Computed values

compound & symmetry & system & method & result \\
\hline
V$_{3}$WO$_{8}$ & #65 & at the lattice parameters of Nb$_{3}$WO$_{8}$ & optB86b-vdW & total magnetic moment per atom 0.41 μB per atom \\
Pb$_{2}$SSe & #166 & - & DFT-PBEsol & ρ 8.091 g/cm3; average distance from each atom to its closest neighbor 2.979 angstrom; lattice constant a 4.241 angstrom; lattice parameter c 20.77 angstrom; smallest separation between any lead atom and another atom 2.960 angstrom \\
TaNbS3Se & P3m1 & +0.8% biaxial strain in the (0001) plane & revTPSS & theoretical bandgap 0.00 eV \\
PbSrZr2O6 & Cm & - & MACE-MPA-0 (machine-learned potential) & lowest optical phonon frequency at Γ (imaginary shown as negative) 32.07 cm⁻¹ \\